Task: estimate the GGA-PBEsol result for ZrHf2N in Immm.
Answer: volumetric mass density 11.15 g/cm³, average nearest-neighbor distance 2.219 angstrom, lattice constant a 3.203 angstrom, length of lattice vector b 4.576 angstrom, unit-cell parameter c 9.390 angstrom and mean bond length between the Zr site and its 2 nearest neighbours 2.288 angstrom